Calculations on PdZrHfN [Cmcm, orthorhombic] with DFT (r2SCAN) yield an average volume per atom of 15.2 A^3/atom. Calculations on LiO2 [I4/mmm, tetragonal] with optB86b-vdW yield a formation energy from the elements of -0.98 eV atom⁻¹.